1. VRu3Si2 (space group P4/mmm, #123), Ru_{V}[0], 24 atoms/cell: r2SCAN+rVV10 DOS near E_F (about ±0.4 eV) 0.336 states/eV per atom, DOS spin polarization near E_F 13.82 %, M_tot per cell 1.491 μ_B, maximum atom-resolved spin moment 0.845 μ_B
2. ZrPd14Bi (space group P4/mmm, #123), V_{Pd}[0] (site 2 of 5), 32 atoms/cell: HSE DOS near E_F (about ±0.4 eV) 0.649 states/eV per atom
3. Ni2GaS3 (space group Cc, #9), S_{Ni}[0] (site 1 of 2), 36 atoms/cell: rMS-RPBEl DOS near E_F (about ±0.4 eV) 0.682 states/eV per atom
4. TiV4Mo3 (space group P4/mmm, #123), Ti_{V}[0], 32 atoms/cell: r2SCAN+SOC DOS near E_F (about ±0.4 eV) 1.213 states/eV per atom
5. CaLa5 (space group P4/mmm, #123): HSE12s DOS near E_F (about ±0.4 eV) 1.325 states/eV per atom
6. HfSnTe4 (space group P3m1, #156): r2SCAN+D3(BJ) DOS near E_F (about ±0.4 eV) 0.271 states/eV per atom
7. CaMgSn (space group Pnma, #62), Cd_{Mg}, 25% Cd doping: DFT-LDA (remark: doubtful: the cell isn't fully relaxed) DOS near E_F (about ±0.4 eV) 0.207 states/eV per atom
8. Sc6Pd2GaSn3 (space group I4mm): r2SCAN+D3(BJ) DOS near E_F (about ±0.4 eV) 0.712 states/eV per atom, excess enthalpy over a mechanical mixture of P4/mmm Sc3PdGa2 and P4/mmm Sc3PdSn2 12.26 meV per atom